1. hexagonal MoN(10-10)/cubic CdS(100) interface: r²SCAN+rVV10 with HSE06 band edges (remark: this method failed a lab check: a barrier's change between two metals on one substrate) electron barrier 0.637 eV, hole barrier 1.47 eV
2. rhombohedral PdCoO2(0001)/cubic KZnF3(100) interface, fit 3: r²SCAN+rVV10 with HSE06 band edges (remark: this method failed a lab check: a barrier's change between two metals on one substrate) electron barrier 1.97 eV, hole barrier 4.41 eV